Calculated properties

We ran r2SCAN, from the optical spectrum on PdScGe (Pnma, orthorhombic) and found that its plasma energy of the free electrons is 3.19 eV. We ran r2SCAN on TiTa2SnH2 (Pmmm) and found that its density is 11.31 g/cm³, its energy above competing phases is 60 meV/atom, its cohesive energy is 5.00 eV/atom and its states at Fermi level is 0.21 per eV per atom. We ran r2SCAN on Ir2Pa2Y3 (C2, monoclinic) and found that its net magnetic moment is 0.29 μB per atom. We ran r2SCAN on LiThSi (P-62m) and found that its density is 6.81 g/cm³, its energy above competing phases is 53 meV/atom, its cohesive energy is 4.54 eV/atom and its states at Fermi level is 0.58 per eV per atom.